{"compound": "Cd2 Mn3 O8(110) slab", "space_group": "No. 12", "system": "10.0 Å slab", "method": "HISS", "remark": "not the ground state", "computed band gap [eV]": 3.35}
{"compound": "Rh2 Ta1(010) slab", "space_group": "No. 65", "system": "6.0 Å slab", "method": "rev-vdW-DF2", "work function [eV]": 4.97}